Computed values

When the aqueous conversion of [Cd(C3H2O4)(OH)(H2O)3]⁻ (distorted trigonal bipyramidal, singlet, ligand bound by 1 carboxyl O) to [Cd(C3H2O4)(OH)(H2O)]⁻ (tetrahedral, singlet, ligand bound by 2 carboxyl O) (balanced by liquid water; ligand, in any protonation state: malonate) is calculated with ωB97M-V/SMD//B3LYP-D4 with no outer waters (remark: not checked against measurements), the standard free energy change ΔG° at 25 °C is -15.3 kJ/mol.

When HCOOH adsorbed on the Rh(211) surface with 1.7 preadsorbed acetylacetonate ligands per nm² (1.78 nm² cell, acac: acetylacetonate) is calculated with r²SCAN+rVV10//rev-vdW-DF2 (remark: the same calculation in rev-vdW-DF2 missed its lab check on clean surfaces; the slab's lower magnetic state isn't used), the ΔE_ads (negative for stable adsorption) is -1.15 eV.

When vacancy-assisted molybdenum migration in zirconium(IV) carbide (ZrC) (#225) (substitutional on the Zr site, paired with V_Zr) is calculated with r2SCAN (remark: not checked against measurements; a lower path may be missing; activation energies built on it missed their lab check), the Em (3D) is 5.67 eV and the energy of the highest solute–vacancy exchange transition state above the lowest-energy solute–vacancy pair is 5.67 eV.

We ran DD-r²SCAN on cobalt substituting for gallium (CoGa) in beta-gallium sesquioxide (Ga site surrounded by 6 O atoms averaging 2.00 Å away, m_tot(q = 0) = 0 μB, m_tot(q = -1) = 1 μB, q = -1 not in its ground-state configuration) (remark: the spin is unsure; a lower electronic state was found; a real capture probably passes through an excited state; the host also self-traps holes; such barriers missed their lab check, and real ones can be far lower) and found that its classical barrier to hole trapping by the defect in charge state -1, from configuration-coordinate curves is 0.77 eV and its activation barrier for capture of a hole at charge -1, Marcus model is 0.71 eV.

We ran r2SCAN on an O atom (neighbours Ga at 1.79 Å (which has 4 O), Zn at 1.92 Å (4 O), Zn at 2.05 Å (5 O); 2.67 Å from the defect) at interstitial H (charge -1; as H on metal; nearest metals Ga at 1.6 Å, Zn at 1.7 Å, Zn at 2.7 Å, Ga at 2.7 Å and Ga at 3.2 Å) in amorphous GaZnO_x (Ga/Zn = 1/1) (remark: not checked against measurements; a learned potential made the glass; usually not the lowest form at this charge; includes a lasting rearrangement of the glass; without the cell's charged background, about 0.2 eV higher per unit of positive charge; with the core hole its sign may differ) and found that its initial-state ΔBE(O 1s) vs. the O mean in the defect-free film is -0.72 eV and its O 1s binding energy shift in the initial-state approximation, relative to the same atom without the defect is -1.35 eV.

We ran r²SCAN+rVV10 on rev-vdW-DF2 geometries on an ordered monolayer of the carboxylic acid C7HF5O2 (R-COOH → RCOO* + H*, R = pentafluorophenyl, H* on a surface anion) on pristine α-Al2O3(0001) (remark: not checked against measurements; a small difference, which magnifies errors) and found that its differential reaction energy per molecule from 2.56 to 3.41 molecules/nm² (negative = favorable) is -3.2 eV.

We ran r²SCAN+rVV10//rev-vdW-DF2 on the reaction SiCl* + H* → HCl* + Si* on Si-terminated tetragonal WSi2(112) precovered with 14.5 O per nm² (supercell area of 1.24 nm²) (remark: the same calculation in rev-vdW-DF2 missed its lab check on clean surfaces' barriers; the surface itself rearranges; the layer rearranges into a higher form than its reference, and a lower one may exist; the layer rearranges into a lower form than its reference; the layer has a lower arrangement that the search missed; the barrier may be too high, as the path starts above the reactants' lowest state; may include a further rebuilding of the surface) and found that its activation energy Ea (reference: reactants adsorbed separately) is 3.06 eV.

We ran HISS on Ag on Si's site in alpha-quartz SiO2 (P3221) (net spin 2 μB at charge +1 and 1 μB at charge 0) (remark: the same atoms are lower as another defect) and found that its configuration-coordinate difference ΔQ between the q = +1 and q = 0 equilibrium geometries is 4.19 amu^½ Å and its max. atomic displacement, +1/0 is 0.26 Å.

We ran r²SCAN+rVV10 on a surface Zn atom (bonded to 4 O; 1.3 Å below the adsorbate-free surface's top heavy atom; one of 2 alike) beside intact adsorbed H2O on hydroxyl-terminated wurtzite ZnO(0001) with bridging OH at a surface density of 5.6 nm⁻² (surface coverage 0.92 nm⁻²) (remark: the slab has an unscreened polarization field; a bond of the surface opens) and found that its minimum Zn–O bond length is 1.97 Å and its d_max(Zn–O) is 2.03 Å.

We ran r²SCAN + harmonic transition-state theory on P migration by the interstitial mechanism in TiAl3 (I4/mmm) (on the way P takes a site of Al and pushes that atom out, in the fastest direction, along [001], under 1 bar of P2, as if the solution stayed dilute and no compound formed) (remark: not checked against measurements) and found that its log₁₀[Φ/(atoms m⁻¹ s⁻¹)] at 100 °C is -8.2, its log₁₀[Φ/(atoms m⁻¹ s⁻¹)] at 400 °C is 3.7 and its log₁₀[Φ/(atoms m⁻¹ s⁻¹)] at 800 °C is 9.2.

When gaseous ZnCl2(NH3) (name: amminedichlorozinc) is calculated with G0W0@ωB97X-D3(BJ)//ωB97X-D3(BJ), the BE of occupied level 1 (levels counted from the highest, degeneracies grouped) is 10.9 eV.

When Si–H bond cleavage by water, assisted by aqueous NH3, in Si(SiH3)2(OH)-H (a cluster model of Si) (associative pathway, 3 additional explicit waters, etchant concentration 1 mol/L) is calculated with LC-ωPBE-D3(BJ)/SMD//B3LYP-D4 (remark: this method missed its lab check; in ωB97M-V/SMD it lies below a neighboring minimum, so is no barrier from that side), the ΔG‡ for H transfer via TS3 measured from the separated reactants at 25 °C is 61.7 kJ/mol.

We ran harmonic transition-state theory on RPBE//rev-vdW-DF2 on the reaction Ru(cymene)(chd)* + O* → Ru(chd)* + cyclo[C(CH(CH3)2)CHCHC(CH3)(O)CHCH]* on Ru(10-15) (chd: 1,3-cyclohexadiene, cymene: p-cymene) (remark: an adsorbate's ring lies on the surface, and has nearly left its metal; the barrier may be far too high, as the path may not begin at the reactant's lowest pose) and found that its lg(kf/s⁻¹) at 200 °C, site-normalised, unit coverages is -20.8, its lg(kf/s⁻¹) at 300 °C, site-normalised, unit coverages is -14.9 and its lg(kf/s⁻¹) at 400 °C, site-normalised, unit coverages is -10.8.

When an O atom (bonded to 3 Ga; to 2 Ga and 1 Zn without the defect; 1.46 Å from the defect) at an O vacancy (charge +2; the missing O was bonded to 3 Ga; nearest metals Ga at 1.6 Å, Ga at 2.1 Å, Ga at 2.7 Å, Ga at 2.7 Å and In at 3.2 Å) in a-InGaZnO4 model prepared by cooling at 3 K/ps is calculated with r2SCAN (remark: such values missed their lab check; a learned potential made the glass; includes a lasting rearrangement of the glass), the C_Q(¹⁷O) is 5.39 MHz and the EFG asymmetry parameter η is 0.43.

When a surface Ti atom (bonded to 4 O, and to 2 F of the adsorbate; 1.2 Å below the adsorbate-free surface's top heavy atom; Ti-O 1.82 to 2.00 Å, Ti-adsorbate F 1.87 to 2.13 Å) beside reacted MoF6 (split into F4MoO (with O from the slab, on O and Ti) and 2 × F (on Ti)) on bare rutile-phase TiO2 (110) substrate (surface coverage 0.87 nm⁻²) is calculated with HSE06 ΔSCF on r²SCAN+rVV10 geometries (remark: its lab check passed, but had no case like this; its calibration, in a metal, may not carry over; other products may be lower; less sure, as electrons probably drifted into a level that the hole pulls down; less sure for a transition metal in a compound), the EB(Ti 2p3/2) (adsorbate-free surface E_vac = 0, calibrated to one experimental line) is 464.64 eV.

When 2H-MoTe2 (P63/mmc) substitutionally doped with vanadium to 5.4×10²⁰ cm⁻³ (4.17% of the molybdenum sites) (charge-neutral periodic doped supercell of the layered bulk, at the pristine r2SCAN+rVV10 lattice parameters) is calculated with r²SCAN on r²SCAN+rVV10 geometries (remark: not checked against measurements), the spin–orbit coupling (SOC) contribution to the depth of EF below the valence band top for the pure host with rigid bands at the same hole density is -0.018 eV.